Calculated properties

Formula; Symmetry; Case; Functional; Remark; Work function Φ [eV]
Ba1 Bi5(100) surface; Immm, #71; 7.6 Å slab; HSE06; doubtful: the cell's symmetry or starting geometry may have kept it from a lower structure; 3.9
Au1 In1 Mg1(110) surface; F-43m, #216; 9.1 Å slab; LDA; -; 4.1
Co4 Fe3; -; (001)-cut slab, ~10 Å slab cut parallel to {100} of the cubic parent structure, with Mn occupying the outermost Co sites; WC; -; 3.4
As2 Hf1 Ni7(100) surface; I4/mmm, #139; 5.6 Å slab; GGA-PBEsol; -; 4.5